DFT results

According to ωB97X-D3(BJ), gaseous BCl3(OH2) (name: aquatrichloroboron) has a zero-point energy of 0.924 eV, a lowest harmonic vibrational frequency of 71 cm-1 and a highest harmonic frequency ω_max of 3832 cm-1.
According to PBE0-D3(BJ)//ωB97X-D3(BJ), the gas-phase dissociative electron attachment e⁻ + nPrCHO → CH2CH2CHO⁻ + CH3 (parent molecule: butanal) (remark: not checked against measurements) has a thermochemical onset at 0 K of 3.06 eV.
At the vdW-DF2 level, PH3 on the 0.25 ML hcp-O (2×2) precovered Ru(0001) surface (undissociated, 0.99 molecules/nm²) (remark: at best metastable, as a reacted form is lower in r2SCAN+rVV10) shows a shortest P(adsorbate)-Ru(surface) bond length of 2.41 Å.
According to DD-PBE0, missing oxygen atom in amorphous In-Ga-Zn oxide with In, Ga and Zn in the atomic ratio 2:1:2 (realization no. 4 of the 161-atom cell) (remark: a learned potential made the glass; not checked against measurements; corrected for the glass's own relaxation) has a trap depth below E_C of the (+2/0) level, with the energetically preferred site taken for each charge of 0.11 eV.
According to r²SCAN, an In atom (bonded to 6 O at 2.10 to 2.29 Å) in non-crystalline In–Ga–Zn oxide with [In]:[Ga]:[Zn] = 4:2:3 (sample 1, generated by quenching, no defect introduced) (remark: such values missed their lab check, which had only other elements; a learned potential made the glass) has a quadrupole coupling constant C_Q of ¹¹⁵In of -106 MHz and an asymmetry parameter η of the electric field gradient tensor of 0.27.
According to CCSD(T)//PBE0-D3(BJ), the gas-phase reaction PMe2F → PMe2 + F has a bond dissociation enthalpy (BDE) at 298 K of 495.5 kJ/mol.
At the r²SCAN level, Sn-substituted Pca2₁ ZrO2, 12.5% of cation sites (fully relaxed, one Zr28Sn4O64 SQS, uniform switching through the tetragonal P4_2/nmc structure) (remark: the same calculation in r2SCAN+rVV10 missed its lab check; real films switch at far lower fields) shows a homogeneous-switching coercive field from the path's steepest slope, forward of 8.7 MV/cm and a backward-switching intrinsic E_c, from the steepest gradient of the energy–polarization path of 10.7 MV/cm.
At the RPBE + harmonic transition-state theory on rescaled rev-vdW-DF2 geometries and vibrations level, outward diffusion of N at the Si-terminated MnP-type RhSi(011) surface (axes b < a < c, 1.3 N atoms/nm², from its most stable site 2.15 to 4.3 Å deep to that up to 2.15 Å deep) (remark: not checked against measurements; a whole plane shifted sideways, so it may depend on the slab's size) shows a log₁₀[k(200 °C)/s⁻¹] of 2.1, a log₁₀[k(300 °C)/s⁻¹] of 4.1 and a log₁₀[k(400 °C)/s⁻¹] of 5.4.
At the ωB97M-V//ωB97X-D3(BJ) level, gaseous NiCl2(AsH3) (name: (arsine)dichloronickel) shows a negative-ion energy change on relaxing from the neutral's geometry of -0.18 eV.
At the ωB97M-V//ωB97X-D3(BJ) level, the gas-phase dissociative ionization e⁻ + Nb(NtBu)Cl → NbCl⁺ + NtBu + 2 e⁻ (remark: not checked against measurements) shows a thermochemical onset at 0 K of 12.47 eV.
At the PBE0-D3(BJ) level, gaseous AsH2(iPr) shows an As-L bond length (L bound through H) of 1.522 Å, an As-L bond length (L bound through C) of 1.986 Å, an IAO atomic charge at the As center of 0.18 e and a QTAIM atomic charge q(As) at the central atom of 0.79 e.
According to PBEsol on rescaled r2SCAN geometries, the Mn_Cu-N_i pair in Cu (copper) (space group Fm-3m) (supercell size: 108 sites) (remark: not checked against measurements; only an order of magnitude, with no vibrational entropy) has a base-10 logarithm of the mass-action constant for pair formation at 100 °C (dilute solution, concentrations per host atom) of 11.6 and a base-10 logarithm of the mass-action constant for pair formation at 400 °C (dilute solution, concentrations per host atom) of 6.8.